Simulation summary

| formula | symmetry | case | method | result |
|---|---|---|---|---|
| L21 Co2ZrAl | - | (110)-oriented surface, top layer Co2ZrAl, then Co2ZrAl | r2SCAN | outer atoms move out from slab middle (Zr) 0.07 Å; outer atoms move out from slab middle (Al) -0.05 Å; outer atoms move out from slab middle (Co) -0.10 Å |
| CaYCuS3 | Cmcm | (011) surface, ending in Cu over S | r2SCAN | outer atoms move out from slab middle (Cu) -0.22 Å |
| Al2CS | I-42d | (110) surface, ending in Al over CS | r2SCAN | outer atoms move out from slab middle (Al) -0.40 Å |
| La2Zr2O5Se2 | I4/mmm | (001)-oriented surface, top layer Se, then La | r2SCAN | outer atoms move out from slab middle (Se) 0.05 Å |
| La5Al4Br4 | I4/mcm | (105)-oriented surface, top layer Br, then Br (out of AlBr), La (out of La3Al2), La, AlBr, Br, La2Al2 (out of La3Al2), Br, La, AlBr, Al (out of AlBr), La and La3Al2 | r2SCAN+rVV10 | outer atoms move out from slab middle (Br) -0.32 Å |
| potassium plumbite (K2PbO2) | P-1 | (001)-oriented surface, top layer K, then Pb | r2SCAN | outer atoms move out from slab middle (K) -0.27 Å |
| MnAu | P4/mmm | (110)-oriented surface, top layer MnAu, then MnAu | r2SCAN | outer atoms move out from slab middle (Au) -0.05 Å; outer atoms move out from slab middle (Mn) 0.02 Å |
| RbH2PO3 | P21/c | (010) surface, ending in H (out of H2O) over Rb (out of RbO), half a plane of P2O2, O (out of RbO), 2 H, O, HO (out of H2O) and O | r2SCAN | outer atoms move out from slab middle (H) 0.00 Å |
| Rb4CuSi2O7 | P-1 | (01-1)-oriented surface, top layer O, then Rb | r2SCAN | outer atoms move out from slab middle (O) -0.05 Å |
| Cu2TiTe3 | C2/m | (100)-oriented surface, top layer Cu, then 2 Te | r2SCAN | outer atoms move out from slab middle (Cu) -0.43 Å |
| GdPd2Si | Pnma | (100)-oriented surface, top layer Gd, then Si | r2SCAN | outer atoms move out from slab middle (Gd) -0.22 Å |
| La3Ni | Pnma | (100)-oriented surface, top layer 2 La, then Ni | r2SCAN | outer atoms move out from slab middle (La) -0.21 Å |
| Ba3GeO | I4/mcm | (001)-oriented surface, top layer half a plane of Ba2O, then BaGe | r2SCAN+rVV10 | outer atoms move out from slab middle (Ba) 0.00 Å; outer atoms move out from slab middle (O) -0.29 Å |
| 2H-barium manganese trioxide | P6_3/mmc | (21-30)-oriented surface, top layer O, then O, Ba and O | r2SCAN+U | outer atoms move out from slab middle (O) -0.14 Å |
| Sm(SeO3)Cl | Pnma | (101) surface, ending in O over Se | r2SCAN | outer atoms move out from slab middle (O) -0.14 Å |
| CrB-type YCo | Cmcm | (010)-oriented surface, top layer Y, then Co | r2SCAN | outer atoms move out from slab middle (Y) 0.01 Å |
| TiTaC2 | R-3m | (10-14)-oriented surface, top layer TiTaC2, then TiTaC2 | r2SCAN | outer atoms move out from slab middle (C) 0.04 Å; outer atoms move out from slab middle (Ti) -0.10 Å; outer atoms move out from slab middle (Ta) -0.11 Å |
| nickel gallium oxide (NiGa2O4) | Imma | (011)-oriented surface, top layer half a plane of Ni2Ga, then O | r2SCAN+U | outer atoms move out from slab middle (Ga) -1.70 Å |
| RbVF4·2H2O | C2/c | (10-1)-oriented surface, top layer H, then FHO | r2SCAN+U | outer atoms move out from slab middle (H) 0.08 Å |
| BiTiTaO6 | P-31c | (10-10)-oriented surface, top layer half a plane of Bi2O4, then TiTa | r2SCAN | outer atoms move out from slab middle (O) -0.09 Å; outer atoms move out from slab middle (Bi) -0.15 Å |
| AlTaO4 | C2/m | (001) surface, ending in 2 O over Al | r2SCAN | outer atoms move out from slab middle (O) 0.02 Å |
| Ag6MnF12 | R-3 | (0001)-oriented surface, top layer 3 F, then 3 F and 3 Ag | r2SCAN | outer atoms move out from slab middle (F) -0.12 Å |
| NiCuSb2 | P-3m1 | (10-10) surface, ending in Sb over NiCu | r2SCAN | outer atoms move out from slab middle (Sb) -0.17 Å |
| La2Sc2O5 | Imma | (011) surface, ending in half a plane of ScO2 over La | r2SCAN | outer atoms move out from slab middle (Sc) -0.13 Å |
| TiW | Fd-3m | (100) surface, ending in TiW over TiW | r2SCAN | outer atoms move out from slab middle (Ti) -0.06 Å; outer atoms move out from slab middle (W) -0.30 Å |
| hexagonal FeGe | P6/mmm | (0001) surface, ending in half a plane of Ge over Fe3Ge | r2SCAN | outer atoms move out from slab middle (Ge) 0.05 Å |
| Ti4VRh3 | I4/mmm | (101)-oriented surface, top layer half a plane of V, then Ti | r2SCAN | outer atoms move out from slab middle (V) -0.30 Å |
| Ba3AlO | Pm-3m | (111)-oriented surface, top layer half a plane of O, then Ba3Al | r2SCAN+rVV10 | outer atoms move out from slab middle (O) -0.59 Å |
| SrN2 | I4/mmm | (110) surface, ending in SrN2 over SrN2 | r2SCAN | outer atoms move out from slab middle (Sr) -0.09 Å; outer atoms move out from slab middle (N) 0.00 Å |
| Tm2Pt | Pnma | (100)-oriented surface, top layer Tm, then Tm and Pt | r2SCAN | outer atoms move out from slab middle (Tm) -0.35 Å |
| CsK2Sc(PO4)2 | P-3m1 | (0001) surface, ending in half a plane of Cs over O | r2SCAN | outer atoms move out from slab middle (Cs) -0.04 Å |
| YPd5As | P4/mmm | (101)-oriented surface, top layer half a plane of Pd, then Pd and Pd | r2SCAN | outer atoms move out from slab middle (Pd) -0.25 Å |